Crystal	System	Method	Remark	Result
reaction CH3CH2OH* → CH3CH2O* + H* on Mo(110) with 1.1 toluene per nm² preadsorbed	periodic surface cell of 1.75 square nanometres	harmonic transition-state theory on optB88-vdW//rev-vdW-DF2	the same calculation in rev-vdW-DF2 missed its lab check on clean surfaces' barriers	200 °C forward rate constant, log10(k/s⁻¹) 11.9; 300 °C forward rate constant, log10(k/s⁻¹) 12.1; 400 °C forward rate constant, log10(k/s⁻¹) 12.2; log10 of the backward rate constant in site⁻¹ s⁻¹ at 300 °C and unit coverages -2.6
surface reaction AlBrCl* → AlBr* + Cl* on aluminum-terminated D023-ZrAl3(110)	-	harmonic transition-state theory on rev-vdW-DF2	this method missed its lab check on barriers	200 °C forward rate constant, log10(k/s⁻¹) 9.5; 300 °C forward rate constant, log10(k/s⁻¹) 10.0; 400 °C forward rate constant, log10(k/s⁻¹) 10.4; log10 of the backward rate constant in site⁻¹ s⁻¹ at 300 °C and unit coverages 11.1
dissociation of adsorbed SiH3CH3 into adsorbed SiH2CH3 and H on Cl-covered, Si-terminated tetragonal WSi2(112) (8.0 Cl nm⁻²)	periodic surface cell of 1.24 square nanometres	harmonic transition-state theory on r²SCAN+rVV10//rev-vdW-DF2	the same calculation in rev-vdW-DF2 missed its lab check on clean surfaces' barriers; the surface itself rearranges; the layer rearranges into a lower form than its reference; the layer has a lower arrangement that the search missed; counts from the reactant's rearranged layer; the top may be too high, as its layer is in a higher form than the reactant's; may include a further rebuilding of the surface	200 °C forward rate constant, log10(k/s⁻¹) -7.8; 300 °C forward rate constant, log10(k/s⁻¹) -4.5; 400 °C forward rate constant, log10(k/s⁻¹) -2.1
RuF5* → RuF4* + F* on Ru(0001) precovered with 7.9 CO/nm²	periodic surface cell of 1.02 square nanometres	harmonic transition-state theory on optB88-vdW//rev-vdW-DF2	the same calculation in rev-vdW-DF2 missed its lab check on clean surfaces' barriers; may be too fast, as any rise to the separated fragments isn't counted	200 °C forward rate constant, log10(k/s⁻¹) 11.9; 300 °C forward rate constant, log10(k/s⁻¹) 12.2; 400 °C forward rate constant, log10(k/s⁻¹) 12.4; log10 of the reactive sticking coefficient at 300 °C, neglecting site blocking by the layer 0.0